Simulation summary

According to r²SCAN+rVV10, zinc blende GaN doped with 66.7% Sc on the cation sites (stress-free, one quasi-random Sc32Ga16N48 cell) has an ECN of Ga of 4.0, an average length of bonds to Ga of 1.983 angstrom, an ECN of Sc of 4.0, an average length of bonds to Sc of 2.088 angstrom, an ECN of N of 3.9 and an average length of bonds to N of 2.047 angstrom.
At the r²SCAN+rVV10 level, Nd-doped layered hexagonal GaN (16.7% of cation sites, layers held flat) (stress-free, one quasi-random Ga40Nd8N48 cell) shows an ECN of Ga of 3.5, an average length of bonds to Ga of 1.952 angstrom, an ECN of Nd of 4.5, an average length of bonds to Nd of 2.322 angstrom, an ECN of N of 3.2 and an average length of bonds to N of 1.966 angstrom.
According to r²SCAN+rVV10, In-doped layered hexagonal GaN (33.3% of cation sites, layers held flat) (clamped to the wurtzite phase's (0001) plane at +3% biaxial strain, one quasi-random Ga32In16N48 cell) has an ECN of Ga of 3.3, an average length of bonds to Ga of 1.921 angstrom, an ECN of In of 4.0, an average length of bonds to In of 2.133 angstrom, an ECN of N of 3.2 and an average length of bonds to N of 1.966 angstrom.
At the r²SCAN+rVV10 level, wurtzite GaN with Gd on 33.3% of the cation sites ((0001) film at 0% biaxial strain, one quasi-random Ga32Gd16N48 cell) shows an ECN of Ga of 3.9, an average length of bonds to Ga of 1.975 angstrom, an ECN of Gd of 4.0, an average length of bonds to Gd of 2.262 angstrom, an ECN of N of 3.5 and an average length of bonds to N of 2.022 angstrom.
At the r²SCAN+rVV10 level, Lu-doped layered hexagonal GaN (16.7% of cation sites, layers held flat) (clamped to the wurtzite phase's (0001) plane at -2% biaxial strain, one quasi-random Ga40Lu8N48 cell) shows an ECN of Ga of 3.1, an average length of bonds to Ga of 1.842 angstrom, an ECN of Lu of 4.2, an average length of bonds to Lu of 2.141 angstrom, an ECN of N of 3.0 and an average length of bonds to N of 1.864 angstrom.
At the r²SCAN+rVV10 level, w-Ga0.75Sc0.25N:In with In at 12.5% of cation sites (stress-free, one quasi-random Ga30Sc12In6N48 cell) shows an ECN of Ga of 4.0, an average length of bonds to Ga of 1.960 angstrom, an ECN of In of 4.0, an average length of bonds to In of 2.130 angstrom, an ECN of Sc of 4.0 and an average length of bonds to Sc of 2.083 angstrom.
At the r²SCAN+rVV10 level, wurtzite GaN with Li on 8.33% of the cation sites and Hf on 16.7% of the cation sites (stress-free, one quasi-random Ga36Hf8Li4N48 cell) shows an ECN of Ga of 3.9, an average length of bonds to Ga of 1.950 angstrom, an ECN of Hf of 4.0, an average length of bonds to Hf of 2.041 angstrom, an ECN of Li of 3.9 and an average length of bonds to Li of 2.065 angstrom.
According to r²SCAN+rVV10, wurtzite GaN with Mg on 8.33% of the cation sites and Ta on 4.17% of the cation sites (stress-free, one quasi-random Ga42Mg4Ta2N48 cell) has an ECN of Ga of 4.0, an average length of bonds to Ga of 1.946 angstrom, an ECN of Mg of 4.0, an average length of bonds to Mg of 2.043 angstrom, an ECN of Ta of 3.9 and an average length of bonds to Ta of 1.942 angstrom.